Simulation summary

Formula	Symmetry	System	Theory	Remark	Result
BiSbSe3	-	sheet, +2.4% biaxial strain in its plane	r²SCAN	doubtful	VBM depth below vacuum 6.07 eV
SiGe	P-6m2	+2% uniaxial deformation along [11-20], cell otherwise fixed	Tersoff (force field)	-	lowest ω_opt(Γ) (< 0 if imaginary) 123.1 cm⁻¹